## CaPbI$_{4}$ (space group P2/m)
r2SCAN+rVV10 results
energy of mixing from PbI2 and CaI2 in the P-3m1 structure: 0.193 meV/atom